Simulation summary

substitutional In on the P site near the interface of In<sub>0.5</sub>Ga<sub>0.5</sub>As grown pseudomorphically on InP(001), 8.1 Å into the InP from interface 1, at a site bonded to 4 In, Fermi level at the VBM of In0.5Ga0.5As, against tetragonal In and black P | DFT-r2SCAN (remark: one site in one model; not checked against measurements) | E<sub>form</sub>(q = +1) 2.86 eV | E<sub>form</sub>(q = 0) 2.82 eV | E<sub>form</sub>(q = -1) 3.09 eV | E<sub>form</sub>(q = -2) 3.78 eV
O at an interstitial site in amorphous In-Ga-Zn oxide (In:Ga:Zn = 3:1:2 at. ratio), at a site where it rests at charge 0 as a peroxide ion, with O bonded to Zn at 1.99 Å, In at 2.29 Å, In at 2.36 Å, and O bonded to In at 2.15 Å, In at 2.48 Å, Fermi level at the conduction band minimum, against ½O2 | DD-PBE0 (remark: a learned potential made the glass; not checked against measurements, and a related check on crystals missed; one site in one model) | E<sub>form</sub>, charge state 0 1.18 eV | E<sub>form</sub>, charge state -2 -1.23 eV
CH<sub>2</sub>OH adsorbate on Ir(111) precovered with ethylcyclopentadienyl at an areal density of 1.9 nm⁻², 1.61 nm² cell | rev-vdW-DF2 (remark: this method missed its lab check on clean surfaces) | formation energy w.r.t. CH<sub>4</sub>(g) + H<sub>2</sub>O(g) + H<sub>2</sub>(g) 0.93 eV
V_Si near the Al<sub>2</sub>O<sub>3</sub>/Si(001) interface, 1.8 Å into the Si from interface 2, the lower (001) face of Si against Al2O3, at a site bonded to 4 Si, Fermi level at the VBM of Si, against Si | DFT-HSE06 (remark: one site in one model; the defect moves or rebonds away from this site; includes a wider rearrangement of the stack; not checked against measurements) | E<sub>form</sub>(q = 0) 1.75 eV
C on Hf's site near the interface of monoclinic HfO2(001) on amorphous SiO2, 0.4 Å into the monoclinic HfO2 from interface 2, at a site bonded to 7 O, Fermi level at the VBM of monoclinic HfO2, against graphite and hcp Hf | HISS (remark: one site in one model; includes a wider rearrangement of the stack; a hybrid's energy for a metal is a doubtful reference; not checked against measurements) | E<sub>form</sub>(q = +2) 5.01 eV | E<sub>form</sub>(q = +1) 6.60 eV | E<sub>form</sub>(q = 0) 8.15 eV
atomic H adsorbed on Rh(111) precovered with 1.3 hfac per nm², 1.57 nm² cell, hfac: hexafluoroacetylacetonate | r²SCAN+rVV10//rev-vdW-DF2 (remark: the same calculation in rev-vdW-DF2 missed its lab check on clean surfaces; the slab's lower magnetic state isn't used) | formation energy E<sub>f</sub> with respect to gaseous H<sub>2</sub> -0.61 eV
Hf(HCl)Cp2NCl adsorbed on Hf/N-terminated HfN(100) | rev-vdW-DF2 (remark: this method missed its lab check; some starts fell apart, so it may be short-lived) | formation energy w.r.t. Hf(s) + CH<sub>4</sub>(g) + HCl(g) + NH<sub>3</sub>(g) + H<sub>2</sub>(g) 6.11 eV
Ru(cyclo[CH2CHCHCHCHCH]) adsorbed on Ru/Si-terminated CsCl-type RuSi(110) precovered with 14.4 Si per nm², 0.97 nm² cell | r²SCAN+rVV10//rev-vdW-DF2 (remark: the same calculation in rev-vdW-DF2 missed its lab check on clean surfaces) | formation energy w.r.t. Ru(s) + CH<sub>4</sub>(g) + H<sub>2</sub>(g) 5.79 eV | E<sub>ads</sub> − E<sub>ads</sub>(clean surface), positive if weaker -1.01 eV